Calculations on TeO2 [P43212] with DFT (PBE) yield an E − E(P41212) of 0.00 meV/atom.

Calculations on SiO2 [I41/amd] with RPBE (remark: doubtful: it includes the strain energy of another functional's geometry) yield an E − E(P41212) of 336.7 meV/atom.

Calculations on rutile germanium(IV) oxide with SevenNet-l3i5 (machine-learned potential) yield an E − E(P41212) of 7.75 meV/atom.

Calculations on SnF2 [P42/mnm] with DFT (r2SCAN) (remark: doubtful: it includes the strain energy of another functional's geometry) yield an E − E(P41212) of 163.7 meV/atom.

Calculations on carbon dioxide [P4<sub>2</sub>/mnm] with PET-OMat-S (machine-learned potential) yield an E − E(P41212) of 900.5 meV/atom.

Calculations on HS [Fm-3m] with DFT (r2SCAN) (remark: doubtful: it includes the strain energy of another functional's geometry) yield an E − E(P41212) of 1371 meV/atom.